{"formula": "MgO", "sg": "Fm-3m", "case": "Co on Mg's site, net spin 2 μB at charge +1 and 3 μB at charge 0, in a metastable form at charge +1", "xc": "HISS", "remark": "a lower electronic state was found; such values missed their lab check", "emission width at 0 K (electron capture at charge +1) [eV]": 0.85}
{"formula": "monoclinic gallium sesquioxide", "case": "(Ti_Ga–Ca_Ga) defect complex, charge +1, spin 1/2, on the Ga site with 6 O at a mean 2.00 Å and the Ga site with 6 O at a mean 2.00 Å, about C1 symmetry, nucleus: O with 3 Ga at 1.86 to 1.95 Å, 2.76 Å from the atom with the most spin", "xc": "HSE06", "net p spin on the atom (in its PAW sphere) [electrons]": 0.036}
{"formula": "gallium mononitride", "case": "(P_N–Mn_Ga) defect complex, most stable configuration of each charge state", "xc": "r2SCAN", "remark": "not checked against measurements", "relaxation volume (charge +1, Fermi level at the valence band top) [Å³]": 12.7, "relaxation volume (charge +1, Fermi level at the conduction band bottom) [Å³]": 18.4, "slope of the formation energy with tensile biaxial strain in the (001) plane (charge +1, Fermi level at the valence band top) [meV/%]": -330, "slope of the formation energy with tensile strain under uniaxial stress along [100] (charge +1, Fermi level at the valence band top, minimum over orientations) [meV/%]": -155, "slope of the formation energy with tensile strain under uniaxial stress along [100] (charge +1, Fermi level at the valence band top, maximum over orientations) [meV/%]": -90}
{"formula": "cubic diindium trioxide", "case": "(Zn_In–N_O) defect complex, charge state +2, S = 1, In site with 6 O neighbors at 2.19 Å on average, approximate C1 symmetry", "xc": "PBEsol on HSE06 geometries", "remark": "such values missed their lab check; not corrected for spin contamination", "zero-field splitting D (spin-spin part only) [MHz]": 27847, "size of the zero-field splitting E (spin-spin part only) [MHz]": 288}
{"formula": "(Mg, Zr)-codoped w-AlN with Mg on 8.33% and Zr on 8.33% of cation sites", "case": "(0001)-oriented film at -1% biaxial strain, single Al40Mg4Zr4N48 special quasirandom structure, lowest unconstrained polarization-switching path found for 48 formula units", "xc": "LDA", "remark": "not checked against measurements", "switching barrier [meV per formula unit]": 85.2}
{"formula": "HfSiO4", "sg": "I41/amd", "case": "Y on Hf's site next to interstitial H, charge -1, spin 1/2, about C1 symmetry, nucleus: O with 1 Si at 1.63 Å, 1 Hf at 2.09 Å and 1 Y at 2.41 Å, 1.9 Å from the atom with the most spin", "xc": "r2SCAN on HSE06 geometries", "remark": "this charge is never the stable one", "quadrupole coupling eQVzz/h of ¹⁷O [MHz]": -3.05, "net spin on the atom (in its Voronoi cell) [electrons]": 0.141}
{"formula": "cubic BAs", "sg": "F-43m", "case": "interstitial Al, in the lowest form on its migration path", "xc": "HSE06", "remark": "not checked against measurements", "relaxation volume (charge +3, Fermi level at the valence band top) [Å³]": 16.5, "relaxation volume (charge +3, Fermi level at the conduction band bottom) [Å³]": 13.3}
{"formula": "Ga vacancy near the Si3N4 interface on both polar faces of Al0.25Ga0.75N", "case": "d = 5.8 Å from interface 1 on the Al0.25Ga0.75N side, metal-polar Al0.25Ga0.75N (0001) contacting Si3N4, 4×N coordination", "xc": "HSE06", "remark": "one site in one model; the defect moves or rebonds away from this site", "net spin moment (charge state +4) [μB]": 1, "shortest distance across the vacancy, N-N (charge state +4) [Å]": 1.27, "largest Hirshfeld spin of one atom, on N (charge state +4) [μB]": 0.74}